First-principles data

Mn on free-standing 1L h-BN with a single-ring hexavacancy by r²SCAN+rVV10 (remark: not checked against measurements; the atom falls into the opening, which then holds it; leaving the opening costs more) -> permeation barrier across the sheet, referenced to the landing site 0.00 eV
gas-phase reaction GaCl2(NHtBu) → GaCl2(NH2) + Me2C=CH2 by PBE0-D3(BJ) (remark: not checked against measurements) -> reaction enthalpy ΔH$_r$ at T = 298 K 70.1 kJ mol⁻¹, ΔrS(298 K, 1 bar) 174 J/(mol K)
dissociation of adsorbed CH$_3$NC(CH$_3$)NCH into adsorbed CH$_2$NC(CH$_3$)NCH and H on the Al/Co-terminated CoAl(110) surface by RPBE//rev-vdW-DF2 (remark: not checked against measurements) -> reaction energy with each species adsorbed separately 0.22 eV
dissociation of adsorbed SiCl$_3$N(CH$_3$)$_2$ into adsorbed SiCl$_2$N(CH$_3$)$_2$ and Cl on the Ni/Si-terminated NiSi(111) surface by optB88-vdW//rev-vdW-DF2 (remark: not checked against measurements) -> reaction energy with each species adsorbed separately -1.72 eV
cyclo-[C(CH(CH$_3$)$_2$)CH$_2$CH$_2$CH(CH$_3$)CH$_2$CH$_2$] on Ru(10$\bar{1}$5) by rev-vdW-DF2 -> shortest interfacial C–Ru bond, adsorbate C to surface Ru 2.15 Å, shortest interfacial H–Ru bond, adsorbate H to surface Ru 1.77 Å, length of the longest C-C bond within the adsorbed species 1.53 Å, intra-adsorbate C–H bond length 1.27 Å
reaction MoH(Cp)* → Mo(Cp)* + H* on Mo(111) by r²SCAN+rVV10//rev-vdW-DF2 (remark: this method puts whole depositions too far uphill) -> reaction energy with each species adsorbed separately -0.15 eV
Ga–N bond scission in Ga(OH)$_2$(H$_2$O)-NH$_2$, a molecular model of GaN, via acidic hydrolysis with H$_3$O⁺ in water, extra explicit H2O: 3, etchant: 1 mol/L, reaction type: hydrolysis by PBE0-D3(BJ)/SMD//B3LYP-D4 (remark: this method missed its lab check; the metal has fewer neighbors than in many solids, so may react far more easily than its film; the metal may hold too few waters; ωB97M-V's barriers on metals are below measured ones) -> maximum Gibbs energy rise from the reactants or any minimum to a later transition state at 25 °C 46.2 kJ mol⁻¹, log10 of the pseudo-first-order Eyring rate constant per bond in s⁻¹ at 25 °C and 1 mol/L etchant 4.7
amorphous ternary oxide containing gallium and zinc in a mole ratio of 5 to 1, O atom (bonded to 2 Ga and 2 Zn; 3.67 Å from the defect) at an O vacancy (charge 0; the missing O was bonded to 2 Ga and 2 Zn; nearest metals Ga at 1.5 Å, Ga at 1.7 Å, Zn at 2.5 Å, Zn at 2.6 Å and Ga at 3.3 Å) by HSE06 on r²SCAN geometries (remark: such values missed their lab check; a learned potential made the glass) -> NQCC C_Q for ¹⁷O 4.23 MHz
gaseous GaMe2(NCO), name: (isocyanato)dimethylgallium by binary-encounter-Bethe (BEB) theory on Hartree-Fock orbitals with an ωB97M-V threshold (remark: not checked against measurements) -> total electron ionization cross section at 10 eV 0.00387 Å², total electron ionization cross section at 12 eV 0.264 Å², total electron ionization cross section at 15 eV 1.11 Å², total electron ionization cross section at 20 eV 3.64 Å², total electron ionization cross section at 30 eV 7.67 Å², total electron ionization cross section at 50 eV 11.3 Å²
cubic Laves phase Cu$_2$Mg by DFT (PBEsol) (remark: not checked against measurements) -> ρ₀ × λ, isotropic constant electron mean free path 8.09 ×10⁻¹⁶ Ω m²
Si$_2$Ti (Fddd, #70), migration of the nitrogen interstitial, a < b < c setting, along [010], where transport is fastest, in 1 bar N$_2$, extrapolated from the dilute limit with compound formation ignored by PBEsol + harmonic transition-state theory on rescaled r²SCAN geometries and vibrations (remark: not checked against measurements) -> base-10 logarithm of the permeability in atoms per meter per second at 100 °C -0.2, base-10 logarithm of the permeability in atoms per meter per second at 400 °C 7.9, base-10 logarithm of the permeability in atoms per meter per second at 800 °C 11.7
4H-CSi, ($\mathrm{B_{Si}}$ + $\mathrm{Al_{Si}}$) complex, 4H polytype, charge -1, Cs symmetry, local vibrational mode: the 3rd highest of 3, mostly of atoms other than the defect's B, in a phonon gap by DFT (r2SCAN) -> mode KE fraction on one C (1.60 Å from defect B) 0.45, mode KE fraction on one C (1.66 Å from defect B) 0.12, mode KE fraction on one C (1.67 Å from defect B) 0.11, fractional contribution to the mode kinetic energy from an Al atom in the neighbourhood of the defect 0.03
monoclinic P21/c ZrO$_2$ doped with 6.25% Ce on the cation sites, epitaxial constraint: polar phase (111), biaxial strain +1%, orientation of lowest energy for this phase, 1 SQS, Zr$_{30}$Ce$_2$O$_{64}$ by r²SCAN+rVV10 -> crystal volume per cation-sublattice site 33.98 Å3, mean biaxial stress (tension positive) -4.2 GPa
isolated neutral O–Cd atom pair, different orbitals for different spins, lowest state found by scalar-relativistic r²SCAN -> difference between the numbers of majority- and minority-spin electrons at 0.2 Å 0.00, difference between the numbers of majority- and minority-spin electrons at 0.25 Å 0.00, difference between the numbers of majority- and minority-spin electrons at 0.3 Å 0.00, difference between the numbers of majority- and minority-spin electrons at 0.35 Å 0.00, difference between the numbers of majority- and minority-spin electrons at 0.4 Å 0.00, difference between the numbers of majority- and minority-spin electrons at 0.45 Å 0.00
aqueous conversion of [Ca(H2PO4)(H2O)7]⁺ (dodecahedral, singlet, ligand bound by 1 phosphoryl O, protonated at phosphoryl O ×2) to [Ca(H2PO4)(H2O)6]⁺ (capped trigonal prismatic, singlet, ligand bound by 1 phosphoryl O, protonated at phosphoryl O ×2), balanced by liquid water; ligand, in any protonation state: phosphate by PBE0-D3(BJ)/SMD//B3LYP-D4 with no outer waters (remark: not checked against measurements) -> standard Gibbs energy change at 25 °C -8.8 kJ mol⁻¹
gas-phase reaction Zr(iPr)Cl3 → ZrCl3 + iPr by a collision-limit estimate on r²SCAN-D4//PBE0-D3(BJ) (remark: not checked against measurements) -> upper-bound log10 k(p→∞) at 200 °C, with k in s⁻¹ -7.8, upper-bound log10 k(p→∞) at 300 °C, with k in s⁻¹ -3.1, upper-bound log10 k(p→∞) at 400 °C, with k in s⁻¹ 0.2
Si(100)-(2×1):H with one H on each dimer atom, etch step (*Si)2(*SiH)SiF + HCl(g) → (*Si)2SiClF + *SiH2 (HCl breaking the Si-Si dimer bond), 1.18 nm² slab cell by ωB97M-V//r²SCAN+rVV10 (remark: not checked against measurements) -> energy of adsorption before the reaction step (negative if bound) -0.24 eV, product energy with respect to the separated reactants -1.22 eV
beta-N$_4$Si$_3$, ($\mathrm{C_{Si}}$ + $\mathrm{B_{Si}}$) complex, charge 0, spin 1/2, about C1 symmetry, nucleus: Si with 4 N at 1.72 to 1.73 Å, 1.72 Å from the atom with the most spin, the lower in isotropic coupling's size of 2 such by hybrid DFT (HSE06) -> spin-up minus spin-down electron count in the atom's Voronoi cell 0.011 electrons, integrated s spin density inside the atomic PAW sphere -0.003 electrons, atomic p spin population ρ$_p$ (PAW sphere) -0.006 electrons, d-projected spin magnetization within the atom's PAW sphere 0.010 electrons
HBr-adsorbed AlN(10$\bar{1}$0) (surface density 9.7 HBr nm⁻², no preadsorbed species), removal of one surface atom as NH3(g), 0.93 nm² slab cell by r²SCAN+rVV10 (remark: not checked against measurements; a rebuilt layer, which a real surface needn't reach; an upper bound) -> lowest-energy removal cost among the sites examined, any ligands taken off the surface 3.09 eV
amorphous ternary oxide containing indium and gallium in a mole ratio of 3 to 1, O atom (neighbours Ga at 1.89 Å (which has 3 O), In at 2.21 Å (5 O), In at 2.29 Å (6 O), In at 2.37 Å (6 O); 2.66 Å from the defect) at an O vacancy (charge +1; the missing O was bonded to 3 In and 1 Ga; nearest metals Ga at 1.9 Å, In at 2.1 Å, In at 2.4 Å, In at 2.5 Å and In at 3.7 Å) by HSE06 on r²SCAN geometries (remark: a learned potential made the glass; this form is never the stable one in HSE06) -> local s spin magnetization inside the PAW sphere 0.007 electrons, p-electron spin moment of the atom within its PAW sphere 0.055 electrons
gas-phase dissociative electron attachment e⁻ + MeCHO → HCO + CH3⁻, parent molecule: acetaldehyde by PBE0-D3(BJ)//ωB97X-D3(BJ) (remark: not checked against measurements) -> thermochemical threshold E$_{th}$(0 K) 3.63 eV
amorphous Al$_2$O$_3$ with 7.2 OH per 100 Å² of surface, bis(ethylbenzene)molybdenum adsorbed on a full inhibitor layer of bis(dimethylamino)dimethylsilane (bound by SiMe2(NMe2)2 + H* → SiC4H12N* + C2H7N; 1.8 per nm²), 1.11 nm² supercell, gas pressure 10 Pa by transition-state theory on optB88-vdW//r²SCAN+rVV10 (remark: not checked against measurements; crowded by its periodic images; one patch of a glass that a learned potential made; the slab has a lower form; with estimated vibrations) -> log10 of the equilibrium fractional coverage by the intact molecule at 250 °C, ignoring reactions -5.1
phosphorus-doped oxide (PSG) with 1 P per 8 Si (Si$_{32}$P$_4$O$_{74}$ cell), reaction P=O + HF → P(F)-OH of one molecule with one P=O bond, at one 1.45 Å bond picked for a low product, with the attacked P bonded to 4 O, and the double bond's O to 1 P by rev-vdW-DF2 on r²SCAN+rVV10 geometries (remark: the same calculation in r2SCAN+rVV10 missed its lab check on reaction energies; the glass is a bond-switching model) -> energy of reaction from the separated gas molecule and glass, negative when energetically favored -0.32 eV
AlB2-type B$_2$Sc by r²SCAN + spin-orbit coupling (remark: not checked against measurements) -> combined area of the spin-up and spin-down Fermi surfaces 28.9 Å⁻², v$_F$ (Fermi-surface average) 6.71 ×10⁵ m/s, density of states at the Fermi level 0.282 states/(eV atom)